Compound, Case, Theory, Remark, "Defect-induced change in the 3d binding energy of one zirconium atom 3.7 Å from the center of the defect (initial-state model, relative to the perfect crystal) [eV]", "Initial-state Zr 3d core-level shift (CLS, binding-energy scale) from the perfect lattice for one atom in the shell 4.5 Å from the defect center, ranked 3rd of the shell's 3 site classes by decreasing value [eV]", Initial-state Zr 3d core-level binding energy shift relative to the pristine crystal for an atom 4.5 Å from the defect center (2nd highest value among 3 inequivalent site types at that distance) [eV], "Initial-state Zr 3d core-level binding-energy shift relative to the perfect crystal (single atom 4.5 Å from the defect center, highest value among 3 inequivalent sites at that distance) [eV]"
monoclinic zirconia, "Ta–Sr complex (Ta(Zr)–Sr(Zr)), charge -1", DFT-r2SCAN, "such values missed their lab check, which had only other elements", -0.39, -0.32, -0.20, -0.07